Simulation summary

At the GGA-PBE level, BLiN₂Na₂ [No. 136] shows a density of 1.94 g/cm³, a decomposition energy (negative if stable) of 72 meV per atom and a cohesion energy of 3.97 eV atom⁻¹. At the r²SCAN level, Li₂S₄W [No. 112] shows a total magnetic moment per atom of 0.00 μB per atom. According to r²SCAN, CaGa₄Ir₄ [No. 139] has a shear modulus μ of 62 GPa and an elastic modulus (E) of 166 GPa. At the an optimally tuned hybrid (PBE-based) level, F₂Na₅O₄V [No. 4] shows a calculated smallest vertical gap minus fundamental gap at the optimally tuned hybrid level of 0.03 eV, a tuned short-range Fock exchange fraction α of 25.9 % and a spread Ω of the Wannier function used in the optimal tuning of 1.00 Å². According to HSE, Ac3AgSnS7 [P63] has a calculated band gap Eg of 3.26 eV. At the r²SCAN level, ordered Pd₃Cd₀.₅Zn₀.₅ [No. 123] shows an average volume per atom of 15.2 Å³/atom. According to r²SCAN, the (110) surface of Ta2Si [I4/mcm] has a γ_surf of 3.06 J/m2. At the rev-vdW-DF2 level, AuKTe₂ [No. 12] shows a total magnetic moment per atom of 0.00 μB per atom. According to r²SCAN, CsCl-type CuZr has a total magnetic moment per atom of 0.39 μB per atom. At the HSE level, Cl₂O₅Sc₂Sr₃ [No. 107] shows a calculated band gap Eg of 4.54 eV. At the r²SCAN level, Fe2CoNi [Fm-3m] shows a decomposition energy (negative if stable) of 90 meV per atom and a N(EF) of 1.29 per eV per atom. At the r2SCAN+U level, KMn₂O₄ [No. 11] shows a density of 3.73 g/cm³ and a decomposition energy (negative if stable) of -38 meV per atom. According to GGA-PBE, Ag₂Sr [No. 74] has a formation enthalpy of -0.31 eV atom⁻¹. At the diffusion Monte Carlo on cohesion (with LDA's fixed nodes) level, AsBe₂CaP [No. 10] shows an atomisation energy per atom calculated with diffusion QMC of 3.69 eV atom⁻¹. According to r2SCAN+D4, AlBi₃O₆ [No. 148] has a total magnetic moment per atom of 0.00 μB per atom. According to r²SCAN, FeP₂Th [No. 66] has a density of 7.83 g/cm³, a cohesion energy of 5.27 eV atom⁻¹ and a N(EF) of 0.371 per eV per atom.